Calculated properties

Co2Au2Se5 (space group No. 12) was studied in r2SCAN+rVV10, where its maximum atomic magnetic moment μ_max equals 0.23 μ_B, its magnetization equals 0.02 T and its magnitude of the spin polarisation P at the Fermi energy equals 34 %.

Mg2ZrAu (space group No. 148) was studied in r²SCAN, where its formation energy equals -0.33 eV atom⁻¹.